{"compound": "clean GaAs(110) surface", "system": "F atom (bonded to Ga of the surface) of reacted XeF2 (split into Xe (with no bond to the surface), F (on Ga) and F (on As)), coverage 0.74 per nm²", "method": "r2SCAN on r2SCAN+rVV10 geometries", "remark": "other products may be lower", "ground-state q_Bader(F) [e]": -0.74, "Bader charge of F with the core hole (hole charge included) [e]": 0.00, "Bader electrons gained by the adsorbate upon core-hole creation (overestimates the charge transfer)": 0.23}
{"compound": "Ga₂SSe₂ quintuple layer of α-In₂Se₃ type (Se-Ga-S-Ga-Se from the top)", "system": "in a form that is polar, but stacked as AbBaC, on the polar form's lattice", "method": "LDA", "remark": "not checked against measurements", "total-energy difference E − E(polar) [meV per 5-atom cell]": 16.39}